{"compound": "TiN(111), with a full layer of O in the places of the next N, and H on one O in three", "method": "r2SCAN ΔSCF on r2SCAN+rVV10 geometries", "remark": "its lab check passed, but had no case like this; an idealized termination; its calibration, in a metal, may not carry over", "bulk Ti 2p3/2 BE (interior line, vs. E_F, calibrated to one measured peak) [eV]": 454.73}